First-principles data

According to r2SCAN+rVV10, the reaction Ge-O-H* + AlMe3 → Ge-O-AlMe2* + CH4 (next cycle's ligand exchange; following O-H* + GeCl4 → O-GeCl3* + HCl and then O-GeCl3* + H2O → O-GeCl2(OH)* + HCl and then O-GeCl2(OH)* + H2O → O-GeCl(OH)2* + HCl and then O-GeCl(OH)2* + H2O → O-Ge(OH)3* + HCl; the grafted Ge is bonded to one O of the surface) on (101) surface of α-cristobalite SiO₂ with 4.9 Q³ silanols per nm² (cell area 1.63 nm²) has an equilibrium length of the product's newly created Al-O bond of 1.71 Å.